Task: estimate the B3LYP-D4/C-PCM with no outer waters result for aqueous [SbOF4(OH)]²⁻ (octahedral, singlet).
Answer: oxygen–hydrogen bond length for the most positive hydrogen 0.971 Å, zero-point energy 60.4 kJ mol⁻¹ and CN(Sb) 6